First-principles data

According to HSE06, Ba2PtO4 (space group Pbam) (remark: without LO-TO splitting) has a highest phonon wavenumber at q = 0 (without LO–TO splitting) of 591 1/cm. At the r2SCAN level, B3As2Sb (space group Imm2) (remark: without LO-TO splitting) shows a highest phonon wavenumber at q = 0 (without LO–TO splitting) of 687 1/cm. According to vdW-DF3-opt1, RuAgZn2 (space group P4/mmm) has an electronic DOS in a window of about ±0.2 eV centered on the Fermi energy of 0.402 states/eV per atom and a ⟨vF⟩ of 4.519 10⁵ m/s. At the SevenNet-l3i5 (machine-learned potential) level, Y2ZrIn2 (space group Immm) (remark: doubtful: it relaxed to a cell whose proportions differ from the given one's by over 8%; without LO-TO splitting) shows a highest phonon wavenumber at q = 0 (without LO–TO splitting) of 167 1/cm. At the HLE17 level, HfNb5N6 (space group P-6m2) shows an electronic DOS in a window of about ±0.4 eV centered on the Fermi energy of 0.260 states/eV per atom. According to r2SCAN, InGaCdO4 (space group R3m) has an atomic volume of 12.8 Å³/atom. At the GW (G0W0 from HSE06) level, GaAlS2Se (space group Cm) (under uniaxial strain of +2.4% in the [010] direction) shows a theoretical direct band gap of 3.636 eV. According to SevenNet-l3i5+D3(BJ) (machine-learned potential), FeCuC5N6O (space group I4mm) (-1.2% biaxial strain parallel to (001)) has an atomic volume of 19.5 Å³/atom.